Simulation summary

* vacant Lu site on the Lu-terminated (100) facet of Al₂Lu in the C15 structure, bulk-truncated surface, most stable termination: DFT-r2SCAN (remark: this method missed its lab check on pure metals' adatoms; a lower path may exist; uses lower magnetic states in which it wasn't relaxed; this ideal face wouldn't be stable in equilibrium) migration barrier Em along the faster of two orthogonal in-plane axes 2.23 eV, Em (slower of two perpendicular surface axes) 2.85 eV
* OH⁻-induced rupture of the Si–C bond of Si(OH)₃-CH₂CH₂SiH₃ (a molecular model of SiC or SiCO) in aqueous media, associative attack at 1 molar etchant, with 3 more water molecules included explicitly: ωB97M-V/SMD//B3LYP-D4 (remark: this method missed its lab check) overall free-energy barrier ΔG‡ (25 °C, largest climb from the reactants or any earlier minimum) 144.3 kJ/mol, log10 k (Eyring, per bond, k in s⁻¹, 25 °C, 1 M etchant) -12.5, dilute-limit log k at 25 °C (k = second-order Eyring rate constant per bond in M⁻¹ s⁻¹) -10.1
* Cu_1 on Rh(100): transition-state theory on r2SCAN+rVV10 (remark: this method missed its lab check on barriers; the program warned about an electronic state) hopping rate per path in the easiest direction at 25 °C 28 s⁻¹, hopping rate per path in the easiest direction at 100 °C 4700 s⁻¹, hopping rate per path in the easiest direction at 250 °C 1.6e+06 s⁻¹, hopping rate per path in the easiest direction at 400 °C 4.1e+07 s⁻¹
* CH₃C(a) → CH₃(a) + C(a) on a tetragonal MoSi₂(112) slab terminated by Si: harmonic transition-state theory on r2SCAN+rVV10//rev-vdW-DF2 (remark: the same calculation in rev-vdW-DF2 missed its lab check on barriers; the surface itself rearranges) log₁₀(k_−1/s⁻¹), reverse step, per site with θ = 1 for each reacting adsorbate, T = 300 °C -4.8
* gas-phase dissociative ionization e⁻ + NbO(OMe)3 → Nb(OMe)3⁺ + O + 2 e⁻: r2SCAN-D4//ωB97X-D3(BJ) (remark: not checked against measurements) thermochemical onset at 0 K 13.43 eV
* a shorted capacitor of polar (Pca21) HfO2 (001) between Pt(111) electrodes, 8 cation planes thick, fcc Pt strained to fit the film, abrupt single-domain model, polarization counted from cubic fluorite: PBEsol on r2SCAN+rVV10 geometries (remark: the same calculation in HSE06 missed its lab check; the electrode is strained by up to 6.2%; an electrode reconstructed) n-type SBH (polarization away from the interface) 2.73 eV, electron Schottky barrier height with polarization pointing toward the interface 2.97 eV, depth of the valence-band maximum below the electrode Fermi level (P away from the interface) 1.67 eV, φBp at the interface where P points from the film into the electrode 1.43 eV
* oxygen interstitial (O_i) in a-In-Ga-Zn-O with In:Ga:Zn = 2:1:3, at a site where it rests at charge 0 as a peroxide ion, with O bonded to Zn at 2.14 Å, In at 2.27 Å, In at 2.34 Å, and O bonded to Zn at 2.06 Å, Zn at 2.07 Å, Ga at 2.23 Å: DD-PBE0 (remark: a learned potential made the glass; not checked against measurements, and a related check on crystals missed; a single hole may be bound too weakly; one site in one model) trap depth Ec − Et (0/-) -0.02 eV, trap level Et − Ev (0/-) 3.03 eV
* pristine W(110), H2O adsorbed on a full inhibitor layer of bis(dimethylamino)dimethylsilane (bound by SiMe2(NMe2)2 → SiC4H12N* + C2H6N*; 1.3 per nm²), 1.48 nm² of surface per supercell: optB88-vdW//r2SCAN+rVV10 (remark: r2SCAN+rVV10 missed its lab check on layers' densities and losses) ΔE_ads for the molecularly adsorbed state (negative = stable) -0.20 eV
* otherwise clean GaN(10-10), reaction Ga(CH3)2* + H* → GaCH3* + CH4(g) (elimination from an adsorbed fragment; the group's CH3 leaves with the other site's H) at two bonded surface atoms (Ga-H and N-Ga(CH3)2), 1.32 nm² cell: rev-vdW-DF2//r2SCAN+rVV10 (remark: not checked against measurements) reaction energy to the separated products 0.67 eV, energy change of reaction up to the adsorbed products 0.46 eV, ΔE_des of the gaseous product 0.20 eV
* rutile (titanium(IV) oxide), niobium incorporated on the titanium sublattice (NbTi), atoms exchanged with reservoirs of the pure elements: rev-vdW-DF2 with HSE06 band edges (remark: not checked against measurements) energy of defect formation with the Fermi level at the gap centre 0.29 eV, defect charge state q (EF at midgap) 1 e
* unmodified (101̄0) surface of B4-type (wurtzite) ZnO, top Zn atom (originally bonded to 3 O) carrying 2 Cl and 1 PEt3 (the surface has 2 H on its O atoms), periodic surface cell, 1.34 nm² in area: r2SCAN+rVV10 (remark: a state may be metastable) Bader charge on Zn 1.07 e, Σq_Bader over the ligands -0.98 e, outward displacement of the Zn atom 2.10 Å, shortest Zn-surface bond distance, d_min 1.94 Å, CN of Zn to the surface (remaining bonds, excluding ligands) 1
* AlN(0001) with three NH₂ and one NH₃ per four surface Al atoms, reaction N-H* + Ru(PhEt)(Et-chd) → N-Ru(PhEt)(Et-chd·H)* (Ru(PhEt)(Et-chd) = (1-ethyl-1,4-cyclohexadiene)(ethylbenzene)ruthenium), 1.00 nm² of surface per supercell: rev-vdW-DF2//r2SCAN+rVV10 (remark: r2SCAN+rVV10 missed its lab check on barriers; a lower path may exist; the polar slab has an unscreened field) TS energy relative to separated reactants 1.94 eV
* cobalt monoaluminide (CoAl) (space group Pm3̄m), O trapped at a vacancy of Al, O with 1 Co and 4 Al neighbors, one Co having left its site to become an antisite on the Al sublattice: DFT-r2SCAN (remark: run without spin, though r2SCAN would give the crystal moments) QTAIM atomic charge q(O) -1.68 e, Bader atomic volume of oxygen 10.8 Å³
* gas-phase conversion of MoF₆ to Mo(HCOO)F₅ via protonolysis by HCOOH with release of HF: r2SCAN-D4//ωB97X-D3(BJ) (ωB97X-V for some structures) (remark: the same calculation in ωB97M-V missed its lab check on activation energies; the saddle lies below the separated products) enthalpy of the singlet transition state relative to the separated reactants at 298 K 38.9 kJ/mol
* a free-standing (001) film of 6 cation layers cut from polar orthorhombic (Pca21) Hf0.5Zr0.5O2, polar axis c, Hf and Zr in alternate planes, in-plane lattice relaxed, with areas as cut, bare, faces named by its polarization as cut: r2SCAN+rVV10 (remark: not checked against measurements; the film left that phase as it relaxed, and what it became depends on the search; the k-mesh can miss a band edge) ionization energy I at the face with positive polarization charge 8.33 eV, ionization energy (IE) at the face with negative polarization charge 8.32 eV, electron affinity of the positive polar surface 3.51 eV, electron affinity of the negative polar surface 3.51 eV, computed band gap (counting any surface states) 4.81 eV
* bare TiN(100), reaction Mo(PhEt)2 → C16H19Mo* + H* (by C-H scission, on the surface's metal atoms; Mo(PhEt)2 = bis(ethylbenzene)molybdenum) at a full inhibitor layer of trimethoxy(propyl)silane (bound by Si(nPr)(OMe)3 → SiC5H13O2* + CH3O*; 1.7 per nm²), less one molecule per cell,, 1.78 nm² cell: optB88-vdW//r2SCAN+rVV10 (remark: not checked against measurements; an unconfirmed saddle; its electronic state is in doubt) TS energy relative to separated reactants 0.14 eV, activation barrier from the adsorbed state 1.31 eV, ETS(inhibited) − ETS(uninhibited), each at its best site 0.25 eV